Computed values

With PBE0@PBE, we obtain for a 2D sheet of ordered Sn0.5Ge0.5S (remark: doubtful) a CBM depth below vacuum of 2.59 eV.
With LDA, we obtain for a 2D sheet of Bi2SeTe2 a CBM depth below vacuum of 4.69 eV.
Calculations on a sheet of TiSnS4 (+1% biaxial strain in its plane) with HSE06 yield a CBM depth below vacuum of 6.20 eV.
Calculations on a 2D sheet of InBr with LDA yield a CBM depth below vacuum of 3.05 eV.
With LDA, we obtain for a 2D sheet of BiVTe3 (with the lattice vectors of BiSbTe3) (remark: doubtful) a CBM depth below vacuum of 4.32 eV.
Calculations on a 2D sheet of GeSe (uniaxial strain of +6% parallel to the shortest primitive vector, no Poisson relaxation) with HSE06@PBE yield a CBM depth below vacuum of 3.59 eV.
With PBEsol, we obtain for a 2D sheet of In6TeSSe4 (remark: doubtful) a CBM depth below vacuum of 4.21 eV.
Calculations on a 2D sheet of InS (uniaxial strain ε_yy = +1.6%, y in-plane and ⊥ shortest lattice vector) with PBE+D2 yield a CBM depth below vacuum of 4.73 eV.
Calculations on a 2D sheet of Hf2TiSnS8 (uniaxial strain ε_yy = +1%, y in-plane and ⊥ shortest lattice vector) with HSEsol yield a CBM depth below vacuum of 5.55 eV.
Calculations on a 2D sheet of GeS2 (strained +1.6% along both in-plane axes) with HSE06 yield a CBM depth below vacuum of 4.15 eV.
Calculations on a sheet of SrSnF2I2 (on the lattice of CaSnF2I2) with HSE06 (remark: doubtful) yield a CBM depth below vacuum of 3.25 eV.
With r²SCAN, we obtain for a sheet of HfZrSe3Te (-0.5% biaxial strain in its plane) a CBM depth below vacuum of 4.99 eV.
Calculations on a 2D sheet of Hg3AsSe4I (strained +0.5% along both in-plane axes) with PBEsol (remark: doubtful) yield a CBM depth below vacuum of 3.91 eV.
With r²SCAN+SOC, we obtain for a 2D sheet of LaTe2I2 (with the lattice vectors of HfTe2I2) a CBM depth below vacuum of 4.95 eV.
With HSE06@PBE, we obtain for a 2D sheet of InSbSTe2 (remark: doubtful) a CBM depth below vacuum of 5.19 eV.
With PBE, we obtain for a sheet of Ge2BiSb3Te8 (+1.5% biaxial strain in its plane) (remark: doubtful) a CBM depth below vacuum of 4.50 eV.
Calculations on a sheet of WMoS2Te2 with HSE06@PBE yield a CBM depth below vacuum of 3.50 eV.
With PBEsol, we obtain for a 2D sheet of ordered Sb2Se1.5Te1.5 (strained +3% along both in-plane axes) a CBM depth below vacuum of 5.27 eV.
With PW91, we obtain for a 2D sheet of ordered WS1.5Se0.5 (remark: doubtful) a CBM depth below vacuum of 3.54 eV.
With PBE, we obtain for a sheet of BiSbS3 (remark: doubtful) a CBM depth below vacuum of 5.34 eV.
With LDA, we obtain for a 2D sheet of Ga6Te3Se2S (strained +1% along both in-plane axes) (remark: doubtful) a CBM depth below vacuum of 4.42 eV.
With PBE+SOC, we obtain for a 2D sheet of GaSe (uniaxial strain ε_yy = +3%, y in-plane and ⊥ shortest lattice vector) a CBM depth below vacuum of 4.23 eV.
With PBE0@PBE, we obtain for a 2D sheet of TlI (strained +4.5% along both in-plane axes) a CBM depth below vacuum of 2.08 eV.
Calculations on a sheet of WMoSe3Te (-0.75% uniaxial strain in its plane, at right angles to a shortest lattice vector) with HSE06@PBE (remark: doubtful) yield a CBM depth below vacuum of 3.57 eV.